r2SCAN+U+rVV10 gives monoclinic Fe2RhCl8 (iron rhodium chloride) (Cm) (remark: Some of its fitted couplings may be false, so none of these values can be relied on) a θ$_{CW}$ of 4.9 K.
DFT-r2SCAN predicts that Sr2CaZn3 (P4/mmm) has an interband ε$_2$ at 0.5 eV of 72, an interband ε$_2$ at 0.75 eV of 35, an interband ε$_2$ at 1 eV of 15, an interband ε$_2$ at 1.25 eV of 8.7, an interband ε$_2$ at 1.5 eV of 7.1 and an interband ε$_2$ at 2 eV of 11.
DFT-r2SCAN gives Y5Co2In4 (Pbam) a largest sphere-integrated spin magnetic moment of 1.50 μB and an energy of the lowest competing magnetic order relative to the lowest altermagnetic order of -16 meV per magnetic atom.
r2SCAN+U predicts that scheelite CeNbO$_4$ has a number of electrons in occupied 2p states per O atom of 4.8 and a band center ε_2p − E$_{VBM}$ of occupied O states of -4.78 eV.